Calculated properties

Si0.5Ge0.5(100)-(2×1), with one H on each dimer atom, then modified (added O: 0.8 per nm²), recoil ejection of SiO from the surface, kick along the outward normal to the group SiO as a whole with ligands that it shared with its neighbours, which has 3 Si-Ge and 1 O-Si bonds to the surface and whose Si lies 2.83 Å below the highest atom, 1.22 nm² cell at 0 K; r²SCAN molecular dynamics (remark: not checked against measurements); estimated outward kinetic energy of the ejected SiO after a recoil of 10.31 eV: 1.44 eV; estimated outward kinetic energy of the ejected SiO after a recoil of 10.63 eV: 1.89 eV